At the r2SCAN+U level, CrV5O12 [No. 5] shows a mean atomic volume of 13.0 Å³ per atom.
According to r²SCAN, CsNa2Cl3·2H2O [No. 15] has a stiffness matrix element C44 of 10.4 GPa, a stiffness matrix element C55 of 13.5 GPa, a stiffness matrix element C66 of 12.8 GPa, a stiffness matrix element C15 of 6.5 GPa, a stiffness matrix element C25 of -0.7 GPa and a stiffness matrix element C35 of 4.8 GPa.